DFT results

| crystal | symmetry | case | functional | result |
|---|---|---|---|---|
| Heusler FeCo<sub>2</sub>Ge | - | - | PBEsol+SOC | average DOS within approximately ±0.4 eV of the Fermi level 1.124 states/eV per atom; maximum site-projected spin moment 2.796 μB; maximum absolute m<sub>orb</sub> over all atomic sites 0.071 μB |
| Cu<sub>2</sub>PdAuSn<sub>2</sub> | I4mm | 1/1 superlattice | LDA (VWN) | average DOS within approximately ±0.4 eV of the Fermi level 0.332 states/eV per atom |
| ZrTaV<sub>2</sub>GeSi | Pm | 2/2 superlattice | mBEEF | average DOS within approximately ±0.4 eV of the Fermi level 0.457 states/eV per atom |
| V6PdPt | P-4m2 | 2 + 2 superlattice | HSE06 hybrid DFT | average DOS within approximately ±0.4 eV of the Fermi level 0.819 states/eV per atom |